DFT results

3C-SiC (F-43m), B on Si's site, 3C polytype, charge 0, spin 1/2, about C3v symmetry
functional: PBEsol on HSE06 geometries
net spin on all the B atoms: 0.03 electrons
net spin on all the C atoms: 0.88 electrons
net spin on all the Si atoms: 0.09 electrons